Simulation summary

r²SCAN+rVV10 gives the reaction Al(CH3)3(g) → Al(CH3)2* + CH3* (dissociative adsorption; Al(CH3)2 goes to the As atom and CH3 to the Ga atom) at two bonded surface atoms (bare Ga and bare As) on clean (110) surface of GaAs (1.35 nm² surface cell) a Al-As distance at the transition state (a bond that the reaction forms) of 2.43 Å, a C-Ga distance at the transition state (a bond that the reaction forms) of 2.02 Å, a Al-C distance at the transition state (a bond that the reaction breaks) of 2.65 Å and a lower bound on the transition state's imaginary frequency of 50 cm-1.